{"formula": "SiH2I2 adsorbed on θ-TaN(0001), with a full layer of NH in the places of the next N", "case": "coverage 1.12 per nm², reacted: split into SiH2I (on N) and I (unbound), 1 I-Si bond opened", "xc": "vdW-DF2", "remark": "not checked against measurements; an idealized termination; other products may be lower", "adsorption energy of the reacted state relative to the gas-phase molecule (negative if exothermic) [eV]": -0.28}
{"formula": "cubic GaP", "case": "Ge diffusing interstitially, path: the lowest for long-range travel, charge 0", "xc": "r2SCAN", "remark": "not checked against measurements", "migration barrier [eV]": 0.91}
{"formula": "HfSiO4", "sg": "I41/amd", "case": "Mn migration by the interstitial mechanism, path: the lowest for long-range travel along one line, charge +3", "xc": "PBEsol", "remark": "not checked against measurements", "migration barrier [eV]": 0.63, "pressure derivative of the migration barrier, dE_m/dP [Å^3]": 0.6}
{"formula": "ligand-exchange pathway from SnHCl + BH3 to SnH2 + BH2Cl in the gas phase", "xc": "collision-limit rate theory on CCSD(T)//ωB97X-D3(BJ)", "remark": "not checked against measurements; no saddle was found, and the real rate may be far lower; the pair may be trapped as a complex", "upper bound on log10 k_HPL at 100 °C (k in cm³/molecule/s)": -14.5, "upper bound on log10 k_HPL at 200 °C (k in cm³/molecule/s)": -13.4, "upper bound on log10 k_HPL at 300 °C (k in cm³/molecule/s)": -12.6, "upper bound on log10 k_HPL at 400 °C (k in cm³/molecule/s)": -12.1}
{"formula": "Ru(0001), with a quarter layer of O in hcp hollows (2×2)", "case": "band of the bend of CH bonded to two C and Ru (the 6th highest in wavenumber of 7 such; 4 modes per cell) at the reacting site after the step RuCp2 → Ru(C5H5)* + C5H5*, 1.0 nm² cell", "xc": "PBEsol", "remark": "not checked against measurements; the product may have lower forms", "absolute IR intensity A per cell (E-field perpendicular to the surface) [km/mol]": 0.3}
{"formula": "SrTiO3-based perovskite alloy with 4 Ca on the Sr sublattice and 4 Zr on the Ti sublattice per 8 formula units", "case": "one quasi-random cell, stress-free, space group P1, pseudocubic axes a ≤ b ≤ c", "xc": "r2SCAN+rVV10", "remark": "not checked against measurements; the perovskite cell's tilts and polarity may come from its cation order", "mean metal–anion–metal bridging angle between octahedra [deg]": 155.1, "largest absolute difference between a cell angle and 90° [deg]": 0.6}
{"formula": "amorphous SiOₓ with x = 1.5 (modelled as Si44O66)", "case": "reaction Si-O + HCl → Si-Cl + H-O of one molecule with one Si-O bond, at one 1.66 Å bond picked for a low transition state, with the attacked Si bonded to 3 O and 1 Si, and the leaving O to 2 Si at an angle of 121° to the bond", "xc": "r2SCAN on r2SCAN+rVV10 geometries", "remark": "the same calculation in r2SCAN+rVV10 missed its lab check on reaction energies; the glass is a bond-switching model", "product-state energy with the free molecule plus empty glass as the zero of energy (negative = more stable) [eV]": 0.52}
{"formula": "low-cristobalite SiO2(101) carrying 4.9 single (Q³) SiOH groups per 100 Å²", "case": "reaction Sn-O-H* + LaCp3 → Sn-O-La(C5H5)2* + CpH (next cycle's ligand exchange; following O-H* + SnCl4 → O-SnCl3* + HCl and then O-SnCl3* + H2O → O-SnCl2(OH)* + HCl and then O-SnCl2(OH)* + H2O → O-SnCl(OH)2* + HCl and then O-SnCl(OH)2* + H2O → O-Sn(OH)3* + HCl; the grafted Sn is bonded to one O and one OH of the surface), 1.63 nm² cell", "xc": "RPBE//r2SCAN+rVV10", "remark": "not checked against measurements; the starting surface has a lower form", "ΔE_ads of the pre-reaction complex (negative when bound) [eV]": 0.19, "E_rxn (non-interacting reactants to non-interacting products) [eV]": 0.13, "reaction energy ΔE at the best site sampled, with reactants and products at infinite separation [eV]": -0.23, "ΔE_rxn from separated reactants to products still adsorbed on the surface [eV]": 0.18, "desorption energy of the gas-phase product [eV]": -0.04}
{"formula": "elementary step Rh(acac)(CO)2* → Rh(CO)2* + acac* over Rh(111)", "case": "acac: acetylacetonate", "xc": "harmonic transition-state theory on RPBE//rev-vdW-DF2", "remark": "a ligand is bound by another atom than usual; the barrier may be too low, as DFT didn't follow the whole path; DFT didn't follow the whole path", "log10 of the reverse rate coefficient in s⁻¹ per surface site at 300 °C, for unit coverages of the reacting species": 9.7}
{"formula": "amorphous In-Zn oxide (In:Zn = 1:1)", "case": "O atom (bonded to 3 In and 1 Zn; 2.80 Å from the defect) at interstitial H (charge -1; as a hydroxyl; nearest metals Zn at 2.5 Å, Zn at 2.6 Å, Zn at 2.7 Å, In at 2.9 Å and Zn at 3.2 Å)", "xc": "r2SCAN", "remark": "such values missed their lab check; a learned potential made the glass; it may ionize in a larger cell; metals trap two of the electrons, and in HSE06 such forms are almost never as stable as charge +1", "C_Q(¹⁷O) [MHz]": 2.72, "asymmetry parameter of the nuclear quadrupole interaction": 0.83}
{"formula": "4H-SiC(0001), with one H on each top Si atom", "case": "etch step (*C)3Si• + CH2F2(g) → (*C)3SiF + CH2F(g) (the dangling bond taking F from CH2F2), 0.98 nm² cell", "xc": "HSE06-D3(BJ)//r2SCAN+rVV10", "remark": "on the hexagonally stacked one of this polytype's two terraces", "slab LUMO energy vs. vacuum after reaction, with any gas-phase product removed [eV]": -3.29}
{"formula": "HfZrO4", "sg": "Cmmm", "case": "Sc on Hf's site", "xc": "DD-RSH-CAM", "remark": "less sure for a partly filled d or f shell; a lower state may be missing; the carriers may be the host's own; a charge may not be stable; this method missed its lab check", "(0/+1) level relative to the valence band maximum [eV]": 1.04}
{"formula": "amorphous 3:1:2 indium-gallium-zinc oxide", "case": "O atom (bonded to 2 In and 1 Ga; 3.40 Å from the defect) at two interstitial H from a split H2 (charge 0; as one H on metal and a hydroxyl; the metals nearest to either H are Zn at 1.6 Å, Zn at 1.9 Å, Ga at 2.3 Å, Zn at 2.5 Å and In at 2.7 Å)", "xc": "r2SCAN", "remark": "such values missed their lab check; a learned potential made the glass; includes a lasting rearrangement of the glass", "C_Q(¹⁷O) [MHz]": 5.00, "asymmetry parameter of the nuclear quadrupole interaction": 0.18}
{"formula": "non-crystalline MgSiO3", "case": "reaction Si-O + H2 → Si-H + H-O of one molecule with one Si-O bond, at one 1.65 Å bond picked for a low transition state, with the attacked Si bonded to 4 O, and the leaving O to 1 Si and 2 Mg at angles of 93° and 113° to the bond", "xc": "r2SCAN+rVV10", "remark": "this method missed its lab check on reaction energies; a learned potential made the glass; other bonds change too; the search is unsure in glasses with a metal", "change in Gibbs free energy on reaction at 1 bar per gaseous species and 25 °C [eV]": 1.62, "change in Gibbs free energy on reaction at 1 bar per gaseous species and 400 °C [eV]": 2.09, "change in Gibbs free energy on reaction at 1 bar per gaseous species and 900 °C [eV]": 2.70}
{"formula": "Si-I", "case": "Bi-Bi pair (Bi_Si–Bi_Si), net spin 0 μB at charge +2 and 1 μB at charge +1", "xc": "HISS", "remark": "one charge is never the lowest (negative U); the pair isn't bound at some charges; such barriers missed their lab check, and real ones can be far lower", "Marcus-theory energy barrier to electron capture, initial charge +2 [eV]": 1.87}
{"formula": "InSb (space group F-43m) doped with 4.5×10²⁰ cm⁻³ Si occupying 3.12% of the In sublattice", "case": "periodic array of neutral dopants, at the undoped r2SCAN+rVV10 lattice, no spin-orbit coupling", "xc": "TASK on r2SCAN geometries", "remark": "the same calculation in HSE06 missed its lab check", "theoretical doped-minus-undoped band gap difference using the host-like band edges [eV]": -0.112}
{"formula": "gaseous Ru(OH)2", "case": "name: dihydroxoruthenium", "xc": "G0W0@ωB97X-D3(BJ)//ωB97X-D3(BJ)", "remark": "not checked against measurements", "binding energy of occupied level 19 counted down from the HOMO, degenerate levels counted once [eV]": 30.2}
{"formula": "180° domain wall lying on (11-20) in R3c LiNbO3", "case": "the Y wall, at -2% biaxial strain across the polar axis", "xc": "r2SCAN+rVV10", "remark": "not checked against measurements", "theoretical band gap (of a single domain, on the supercell's k-mesh) [eV]": 4.01, "theoretical band gap (with the walls, on the supercell's k-mesh) [eV]": 3.55, "valence-band offset relative to a single domain [eV]": 0.08, "CBM relative to the single-domain CBM [eV]": -0.38}
{"formula": "α-Al2O3", "case": "interstitial Ni atom (Ni_i), neutral, averaged over directions", "xc": "HSE06 (partly with r2SCAN force constants) + T-matrix and Boltzmann transport", "remark": "the same calculation in r2SCAN missed its lab check", "concentration of defects at which the phonon thermal conductivity at 300 K falls by 10% [per cm³]": 1.6e+19, "concentration of defects at which the phonon thermal conductivity at 300 K falls by 50% [per cm³]": 2.2e+20}
{"formula": "F⁻-induced Si–O bond scission in the SiO2 model cluster SiF3-OSiH3 in water", "case": "1 further explicit water, etchant at 1 mol/L, associative path", "xc": "PBE0-D3(BJ)/SMD//B3LYP-D4", "remark": "this method missed its lab check; the change with temperature is unreliable; with so few waters the barrier may be far off", "log10 k (Eyring, per bond, k in s⁻¹, 80 °C, 1 M etchant)": 1.7}
{"formula": "C", "sg": "Fd-3m", "case": "Ni on C's site, charge -1, spin 3/2, about Td symmetry, nucleus: C with 4 C at 1.52 to 1.55 Å, 3.92 Å from the atom with the most spin, mean of 12 alike", "xc": "HSE06", "A_iso(¹³C) [MHz]": 7.99, "b(¹³C) (where A∥ = a + 2b) [MHz]": 1.03, "spin density integrated over the atom's Voronoi cell [electrons]": 0.021, "PAW-sphere s spin population of the atom [electrons]": 0.003, "p-orbital spin population in the atom's PAW sphere [electrons]": 0.013}
{"formula": "V_O near the a-La2O3/a-SiO2 interface", "case": "4.9 Å into the amorphous La2O3 from interface 2, at a site bonded to 4 La", "xc": "r2SCAN", "remark": "one site in one model; the glass itself may hold the carrier; the same calculation in HSE06 missed its lab check", "thermodynamic charge-state transition energy (+1/0) measured from the valence band top of amorphous La2O3 [eV]": 3.57}
{"formula": "monoclinic ZrO2", "case": "Y-Al pair (Y_Zr–Al_Zr), charge -2", "xc": "r2SCAN", "net Bader charge of one oxygen atom located 4.2 Å from the centre of the defect [e]": -1.37}
{"formula": "amorphous Si3N4 with 4.3 NH2 and 4.3 NH per nm²", "case": "etch step (*N)Si(OH)3 + H2O(g) → *NH + Si(OH)4(g) (H2O breaking the last Si-N back bond, with a neighbouring group of the surface as the proton's relay; once the site has reacted with 2 H2O), at the Si that starts bonded to O at 1.62, O at 1.64, O at 1.64 and N at 1.75 Å, whose 1.75 Å bond breaks, 1.16 nm² cell", "xc": "r2SCAN+rVV10", "remark": "its edge-sharing tetrahedra may be unusually reactive; one patch of a glass that a learned potential made; one site of one small amorphous model; the surface is metastable, as it has a lower form", "shorter of the two new N-H bond lengths in the product [Å]": 1.01, "equilibrium length of the longer new N-H bond in the product [Å]": 1.02}